Relaxed structures from a DFT study of BeTe (F-43m); in shear on (111) along [1-10]

They can include metastable forms, forms that only their symmetry keeps from distorting, and reference structures, such as a clean host or a free molecule. Many lattices were held, and may come from another functional.

The crystal (1 Be and 1 Te atoms), relaxed in r2SCAN with its shear strain held at 1.4% and its other strains free:
2
Lattice="-1.9593 -1.1566 3.27 2.044 -1.1566 3.27 0.0526 2.3111 3.27" pbc="T T T"
Te 0.036 0 2.452
Be 2.042 -1.157 3.27

The crystal (1 Be and 1 Te atoms), relaxed in r2SCAN with its shear strain held at 3.5% and its other strains free:
2
Lattice="-1.8951 -1.1625 3.2708 2.1064 -1.1625 3.2708 0.132 2.3061 3.2708" pbc="T T T"
Te 0.09 -0.005 2.452
Be 2.102 -1.162 3.271

The crystal (1 Be and 1 Te atoms), relaxed in r2SCAN with its shear strain held at 7% and its other strains free:
2
Lattice="-1.7855 -1.1808 3.2744 2.2076 -1.1808 3.2744 0.2645 2.2913 3.2744" pbc="T T T"
Te 0.18 -0.017 2.454
Be 2.199 -1.181 3.277

The crystal (1 Be and 1 Te atoms), relaxed in r2SCAN with its shear strain held at 10.5% and its other strains free:
2
Lattice="-1.6744 -1.2095 3.2801 2.3068 -1.2095 3.2801 0.3975 2.2666 3.2801" pbc="T T T"
Te 0.27 -0.038 2.455
Be 2.294 -1.21 3.285

The crystal (1 Be and 1 Te atoms), relaxed in r2SCAN with its shear strain held at 14% and its other strains free:
2
Lattice="-1.5617 -1.2494 3.2862 2.4039 -1.2494 3.2862 0.5309 2.2325 3.2862" pbc="T T T"
Te 0.36 -0.066 2.456
Be 2.387 -1.25 3.294

The crystal (1 Be and 1 Te atoms), relaxed in r2SCAN with its shear strain held at 17.5% and its other strains free:
2
Lattice="-1.4479 -1.2974 3.2922 2.4996 -1.2974 3.2922 0.6647 2.1913 3.2922" pbc="T T T"
Te 0.45 -0.1 2.457
Be 2.479 -1.298 3.305

The crystal (1 Be and 1 Te atoms), relaxed in r2SCAN with its shear strain held at 21% and its other strains free:
2
Lattice="-1.3332 -1.3543 3.2983 2.5937 -1.3543 3.2983 0.7993 2.1422 3.2983" pbc="T T T"
Te 0.54 -0.141 2.457
Be 2.569 -1.355 3.315

The crystal (1 Be and 1 Te atoms), relaxed in r2SCAN with its shear strain held at 24.5% and its other strains free:
2
Lattice="-1.2191 -1.4135 3.3016 2.6886 -1.4135 3.3016 0.9334 2.0899 3.3016" pbc="T T T"
Te 0.629 -0.184 2.455
Be 2.66 -1.414 3.323

The crystal (1 Be and 1 Te atoms), relaxed in r2SCAN with its shear strain held at 28% and its other strains free:
2
Lattice="-1.1038 -1.477 3.3031 2.7846 -1.477 3.3031 1.0655 2.0334 3.3031" pbc="T T T"
Te 0.72 -0.23 2.451
Be 2.752 -1.477 3.329

The crystal (1 Be and 1 Te atoms), relaxed in r2SCAN with its shear strain held at 31.5% and its other strains free:
2
Lattice="-0.988 -1.5399 3.3036 2.8825 -1.5399 3.3036 1.195 1.976 3.3036" pbc="T T T"
Te 0.81 -0.276 2.446
Be 2.845 -1.54 3.335

The crystal (1 Be and 1 Te atoms), relaxed in r2SCAN with its shear strain held at 35% and its other strains free:
2
Lattice="-0.8692 -1.5992 3.3053 2.9843 -1.5992 3.3053 1.3178 1.9205 3.3053" pbc="T T T"
Te 0.903 -0.32 2.443
Be 2.939 -1.598 3.341

The crystal (1 Be and 1 Te atoms), relaxed in r2SCAN with its shear strain held at 40.25% and its other strains free:
2
Lattice="-0.6844 -1.6673 3.3389 3.1461 -1.6673 3.3389 1.486 1.8483 3.3389" pbc="T T T"
Te 1.062 -0.381 2.482
Be 3.071 -1.658 3.361

The crystal (1 Be and 1 Te atoms), relaxed in r2SCAN with its shear strain held at 37.15% and its other strains free:
2
Lattice="-0.7936 -1.6306 3.3114 3.0495 -1.6306 3.3114 1.3878 1.8894 3.3114" pbc="T T T"
Te 0.964 -0.345 2.447
Be 2.996 -1.628 3.348

The crystal (1 Be and 1 Te atoms), relaxed in r2SCAN with its shear strain held at 38.5% and its other strains free:
2
Lattice="-0.7473 -1.6506 3.3172 3.0891 -1.6506 3.3172 1.4343 1.8693 3.3172" pbc="T T T"
Te 1.003 -0.362 2.454
Be 3.03 -1.647 3.351

The crystal (1 Be and 1 Te atoms), relaxed in PBEsol with its shear strain held at 1.4% and its other strains free:
2
Lattice="-1.942 -1.1464 3.2407 2.0258 -1.1464 3.2407 0.0523 2.2906 3.2407" pbc="T T T"
Te 0.036 0 2.43
Be 2.024 -1.147 3.241

The crystal (1 Be and 1 Te atoms), relaxed in PBEsol with its shear strain held at 3.5% and its other strains free:
2
Lattice="-1.8785 -1.1523 3.2415 2.0873 -1.1523 3.2415 0.1314 2.2854 3.2415" pbc="T T T"
Te 0.09 -0.005 2.43
Be 2.082 -1.152 3.242

The crystal (1 Be and 1 Te atoms), relaxed in PBEsol with its shear strain held at 7% and its other strains free:
2
Lattice="-1.7704 -1.1704 3.244 2.1873 -1.1704 3.244 0.2636 2.2711 3.244" pbc="T T T"
Te 0.18 -0.017 2.431
Be 2.177 -1.171 3.246

The crystal (1 Be and 1 Te atoms), relaxed in PBEsol with its shear strain held at 10.5% and its other strains free:
2
Lattice="-1.6596 -1.2002 3.2499 2.2848 -1.2002 3.2499 0.3955 2.2454 3.2499" pbc="T T T"
Te 0.27 -0.039 2.432
Be 2.27 -1.2 3.255

The crystal (1 Be and 1 Te atoms), relaxed in PBEsol with its shear strain held at 14% and its other strains free:
2
Lattice="-1.5481 -1.2406 3.2551 2.3799 -1.2406 3.2551 0.5292 2.2109 3.2551" pbc="T T T"
Te 0.36 -0.067 2.432
Be 2.361 -1.241 3.265

The crystal (1 Be and 1 Te atoms), relaxed in PBEsol with its shear strain held at 17.5% and its other strains free:
2
Lattice="-1.4353 -1.2898 3.2598 2.4737 -1.2898 3.2598 0.6628 2.1688 3.2598" pbc="T T T"
Te 0.449 -0.103 2.431
Be 2.45 -1.29 3.274

The crystal (1 Be and 1 Te atoms), relaxed in PBEsol with its shear strain held at 21% and its other strains free:
2
Lattice="-1.3215 -1.3484 3.2643 2.5652 -1.3484 3.2643 0.7977 2.1182 3.2643" pbc="T T T"
Te 0.539 -0.145 2.429
Be 2.537 -1.348 3.284

The crystal (1 Be and 1 Te atoms), relaxed in PBEsol with its shear strain held at 24.5% and its other strains free:
2
Lattice="-1.2084 -1.4097 3.2653 2.6576 -1.4097 3.2653 0.9325 2.0638 3.2653" pbc="T T T"
Te 0.628 -0.189 2.424
Be 2.625 -1.409 3.29

The crystal (1 Be and 1 Te atoms), relaxed in PBEsol with its shear strain held at 28% and its other strains free:
2
Lattice="-1.0937 -1.4764 3.2638 2.7505 -1.4764 3.2638 1.0651 2.0044 3.2638" pbc="T T T"
Te 0.718 -0.238 2.416
Be 2.713 -1.475 3.295

The crystal (1 Be and 1 Te atoms), relaxed in PBEsol with its shear strain held at 31.5% and its other strains free:
2
Lattice="-0.9787 -1.5421 3.2597 2.8458 -1.5421 3.2597 1.1951 1.9435 3.2597" pbc="T T T"
Te 0.809 -0.287 2.406
Be 2.802 -1.54 3.298

The crystal (1 Be and 1 Te atoms), relaxed in PBEsol with its shear strain held at 42% and its other strains free:
2
Lattice="-0.6101 -1.7193 3.2392 3.1532 -1.7193 3.2392 1.5397 1.7668 3.2392" pbc="T T T"
Te 1.096 -0.424 2.36
Be 3.078 -1.713 3.309

The crystal (1 Be and 1 Te atoms), relaxed in PBEsol with its shear strain held at 38.5% and its other strains free:
2
Lattice="-0.7375 -1.6681 3.2469 3.0457 -1.6681 3.2469 1.4344 1.8208 3.2469" pbc="T T T"
Te 0.997 -0.384 2.378
Be 2.984 -1.663 3.304

The crystal (1 Be and 1 Te atoms), relaxed in PBEsol with its shear strain held at 35% and its other strains free:
2
Lattice="-0.8589 -1.6068 3.2543 2.9443 -1.6068 3.2543 1.317 1.8815 3.2543" pbc="T T T"
Te 0.902 -0.336 2.393
Be 2.893 -1.604 3.302

The crystal (1 Be and 1 Te atoms), relaxed in RPBE with its shear strain held at 1.4% and its other strains free:
2
Lattice="-1.9789 -1.1683 3.3028 2.0648 -1.1683 3.3028 0.0528 2.3345 3.3028" pbc="T T T"
Te 0.036 0 2.477
Be 2.063 -1.168 3.303

The crystal (1 Be and 1 Te atoms), relaxed in RPBE with its shear strain held at 3.5% and its other strains free:
2
Lattice="-1.9138 -1.1735 3.3036 2.1281 -1.1735 3.3036 0.1324 2.3299 3.3036" pbc="T T T"
Te 0.091 -0.004 2.477
Be 2.124 -1.173 3.304

The crystal (1 Be and 1 Te atoms), relaxed in RPBE with its shear strain held at 7% and its other strains free:
2
Lattice="-1.8027 -1.1904 3.3072 2.231 -1.1904 3.3072 0.2652 2.3162 3.3072" pbc="T T T"
Te 0.182 -0.016 2.478
Be 2.222 -1.191 3.309

The crystal (1 Be and 1 Te atoms), relaxed in RPBE with its shear strain held at 10.5% and its other strains free:
2
Lattice="-1.6901 -1.2169 3.3127 2.3321 -1.2169 3.3127 0.3982 2.2933 3.3127" pbc="T T T"
Te 0.273 -0.035 2.48
Be 2.319 -1.218 3.318

The crystal (1 Be and 1 Te atoms), relaxed in RPBE with its shear strain held at 14% and its other strains free:
2
Lattice="-1.5758 -1.2541 3.319 2.431 -1.2541 3.319 0.5317 2.2615 3.319" pbc="T T T"
Te 0.364 -0.061 2.481
Be 2.414 -1.255 3.327

The crystal (1 Be and 1 Te atoms), relaxed in RPBE with its shear strain held at 17.5% and its other strains free:
2
Lattice="-1.4602 -1.2992 3.3255 2.5283 -1.2992 3.3255 0.6655 2.2226 3.3255" pbc="T T T"
Te 0.455 -0.093 2.482
Be 2.507 -1.3 3.338

The crystal (1 Be and 1 Te atoms), relaxed in RPBE with its shear strain held at 21% and its other strains free:
2
Lattice="-1.3434 -1.353 3.3324 2.6239 -1.353 3.3324 0.7999 2.1759 3.3324" pbc="T T T"
Te 0.545 -0.131 2.483
Be 2.599 -1.355 3.349

The crystal (1 Be and 1 Te atoms), relaxed in RPBE with its shear strain held at 24.5% and its other strains free:
2
Lattice="-1.2267 -1.4104 3.3366 2.72 -1.4104 3.3366 0.9339 2.125 3.3366" pbc="T T T"
Te 0.636 -0.172 2.481
Be 2.691 -1.412 3.358

The crystal (1 Be and 1 Te atoms), relaxed in RPBE with its shear strain held at 28% and its other strains free:
2
Lattice="-1.109 -1.472 3.3393 2.8166 -1.472 3.3393 1.0663 2.0697 3.3393" pbc="T T T"
Te 0.728 -0.217 2.478
Be 2.782 -1.474 3.366

The crystal (1 Be and 1 Te atoms), relaxed in RPBE with its shear strain held at 31.5% and its other strains free:
2
Lattice="-0.9905 -1.5343 3.3405 2.9149 -1.5343 3.3405 1.1962 2.0125 3.3405" pbc="T T T"
Te 0.82 -0.263 2.474
Be 2.875 -1.536 3.372

The crystal (1 Be and 1 Te atoms), relaxed in RPBE with its shear strain held at 35% and its other strains free:
2
Lattice="-0.8698 -1.5958 3.3414 3.0155 -1.5958 3.3414 1.3216 1.955 3.3414" pbc="T T T"
Te 0.914 -0.308 2.469
Be 2.968 -1.596 3.378

The crystal (1 Be and 1 Te atoms), relaxed in RPBE with its shear strain held at 38.5% and its other strains free:
2
Lattice="-0.7438 -1.645 3.3505 3.1215 -1.645 3.3505 1.4364 1.9058 3.3505" pbc="T T T"
Te 1.016 -0.348 2.475
Be 3.059 -1.643 3.388

The crystal (1 Be and 1 Te atoms), relaxed in RPBE with its shear strain held at 40.25% and its other strains free:
2
Lattice="-0.6808 -1.66 3.3727 3.1786 -1.66 3.3727 1.4896 1.8862 3.3727" pbc="T T T"
Te 1.075 -0.366 2.504
Be 3.1 -1.653 3.399

The crystal (1 Be and 1 Te atoms), relaxed in RPBE with its shear strain held at 36.79% and its other strains free:
2
Lattice="-0.8053 -1.6188 3.3487 3.0702 -1.6188 3.3487 1.3797 1.9308 3.3487" pbc="T T T"
Te 0.967 -0.327 2.475
Be 3.015 -1.618 3.385
